First-principles data

Zr–O bond cleavage in Zr(OH)₃-OZr(OH)₃ (ZrO₂ cluster model) by HO₂⁻ in aqueous solution with the anion's O–O bond left intact (3 additional explicit water molecules, 1 M etchant, pathway in which the metal first binds the incoming group) was studied in ωB97M-V/C-PCM//B3LYP-D4 (remark: this method missed its lab check; the metal has fewer neighbors than in many solids, so may react far more easily than its film; the metal may hold too few waters; ωB97M-V's barriers on metals are below measured ones; forms with a further bridge, which can be much lower, were left out), where its Gibbs energy barrier at 25 °C (largest rise from the reactants or any minimum reached first) equals 62.0 kJ/mol and its log10 of the Eyring rate per bond in s⁻¹ (25 °C, 1 mol/L of etchant) equals 1.9.
a single gas-phase pair of neutral Na and Sc atoms (lowest state found, impact parameter b = 0, vs. Ecm) was studied in scalar-relativistic CCSD(T) (remark: not checked against measurements), where its distance of closest approach (at 1 eV) equals 2.321 Å, its distance of closest approach (at 3 eV) equals 1.870 Å, its distance of closest approach (at 10 eV) equals 1.485 Å, its distance of closest approach (at 30 eV) equals 1.190 Å, its distance of closest approach (at 100 eV) equals 0.862 Å and its distance of closest approach (at 300 eV) equals 0.609 Å.
F segregated at the Σ3 (111)[11̄0] symmetric tilt grain boundary in fcc Rh (one impurity atom per 0.75 nm²) was studied in DFT (PBEsol) (remark: only its sign in r2SCAN was checked against measurements), where its Rice-Wang change in the work of separation per solute atom (negative if embrittling) (solute at its most stable site on either fracture surface) equals -3.77 eV.
the elementary step C₂H₅* + * → C₂H₄* + H* on θ-CuAl₂(001) with Al termination was studied in RPBE//rev-vdW-DF2, where its activation barrier from the adsorbed reactant equals 1.34 eV.
Within transition-state theory with Eckart tunneling on r²SCAN-D4//ωB97X-D3(BJ), the formation of Rh(SiH₂Cl)Cl₂(PF₃) from RhCl(PF₃) and SiH₂Cl₂ by gas-phase oxidative addition (remark: the same calculation in ωB97M-V missed its lab check on rates; in ωB97M-V at 300 °C it's limited by collisions, so only an upper bound; needs a change of spin, so may be far slower; overstated, as the saddle lies below the reactants; may be far slower at low pressure) is found to have a log10 of the rate constant in cm³ molecule⁻¹ s⁻¹ (100 °C, singlet path, high-pressure limit) of -9.6, a log10 of the rate constant in cm³ molecule⁻¹ s⁻¹ (200 °C, singlet path, high-pressure limit) of -9.5, a log10 of the rate constant in cm³ molecule⁻¹ s⁻¹ (300 °C, singlet path, high-pressure limit) of -9.5 and a log10 of the rate constant in cm³ molecule⁻¹ s⁻¹ (400 °C, singlet path, high-pressure limit) of -9.5.
Within HSE06 on r²SCAN geometries, an In atom (neighbours O at 2.06, 2.07, 2.10, 2.13 and 2.24 Å; nearest metal Zn at 3.20 Å; 5.04 Å from the defect) at an O vacancy (charge +1; the missing O was bonded to 2 Ga and 1 Zn; nearest metals Ga at 1.7 Å, Zn at 2.6 Å, Zn at 3.1 Å, Ga at 3.2 Å and Zn at 3.5 Å) in a-In–Ga–Zn–O with cation ratio In:Ga:Zn = 1:3:6 (remark: a learned potential made the glass; this form is never the stable one in HSE06) is found to have a net s spin on the atom (in its PAW sphere) of 0.009 electrons, a net p spin on the atom (in its PAW sphere) of 0.004 electrons and a net d spin on the atom (in its PAW sphere) of 0.001 electrons.
Within transition-state theory on HSE06-D3(BJ)//r²SCAN+rVV10 with a CCSD(T) cluster correction, the reaction Si-H* + GaMe3 → Si-GaMe2* + CH4 (ligand exchange on a hydrogen-ended surface) on Si(111), with one H on each top Si atom (1.15 nm² cell) (remark: not checked against measurements) is found to have a log10 of the rate of crossing the barrier in s⁻¹ (from the gas at 1 Torr, per free site, 100 °C) of -13.2, a log10 of the rate of crossing the barrier in s⁻¹ (from the gas at 1 Torr, per free site, 200 °C) of -10.3, a log10 of the rate of crossing the barrier in s⁻¹ (from the gas at 1 Torr, per free site, 300 °C) of -8.5, a log10 of the rate of crossing the barrier in s⁻¹ (from the gas at 1 Torr, per free site, 400 °C) of -7.1, a log10 of the rate constant of crossing the barrier in s⁻¹ (from the adsorbed state, 100 °C) of -7.1 and a log10 of the rate constant of crossing the barrier in s⁻¹ (from the adsorbed state, 200 °C) of -3.2.
H₂O adsorbed on the clean Ni(111) surface (adsorbed as the whole molecule, 1.20 per square nanometre) was studied in vdW-DF2, where its shortest bond from adsorbate O to surface Ni equals 2.26 Å.
The reaction nPrCOOH → C4H7O* + O* + H* (in which further bonds part too; nPrCOOH = butanoic acid) on bare Mo(110) (1.12 nm² cell, gas at 10 Pa) was studied in transition-state theory on rev-vdW-DF2//r²SCAN+rVV10 (remark: this method missed its lab check on sticking probabilities), where its Arrhenius activation energy of the reaction from the adsorbed state (250 °C) equals 0.28 eV, its log10 of the rate constant of the reaction from the adsorbed state in s⁻¹ (250 °C) equals 9.8 and its log10 of the reaction probability per collision (250 °C) equals 0.0.
Within r2SCAN meta-GGA, an O vacancy in amorphous InGaZnO4 of low density (5.53 g/cm³) (mean over sites, Fermi level at the conduction band minimum, against ½O2) (remark: a learned potential made the glass; not checked against measurements; some of its traps are shallow in r2SCAN, and may ionise in a larger cell) is found to have a formation energy (charge 0) of 3.56 eV.
Within r²SCAN+rVV10, monoclinic (P21/c) HfO2 with Al on 12.5% of the cation sites and compensating vacancies on 3.12% of the O sites (clamped to the polar phase's (001) plane at 0% biaxial strain, in its own lowest orientation, one quasi-random Hf28Al4O62 cell) is found to have an effective coordination number of Al of 5.4, a mean bond length of Al of 1.927 Å, an effective coordination number of Hf of 6.5, a mean bond length of Hf of 2.116 Å, an effective coordination number of O of 3.3 and a mean bond length of O of 2.087 Å.
Within HSE06 on r²SCAN geometries, a Ga atom (bonded to 4 O; 2.87 Å from the defect) at an O vacancy holding one H (charge +1; as H on metal; the missing O was bonded to 3 In and 1 Ga; nearest metals In at 2.1 Å, Ga at 2.1 Å, In at 2.4 Å, In at 2.6 Å and In at 3.3 Å) in a-In-Ga-O (cation ratio In:Ga = 2:1) (remark: such values missed their lab check; a learned potential made the glass) is found to have a quadrupole coupling C_Q of ⁷¹Ga of 17.1 MHz.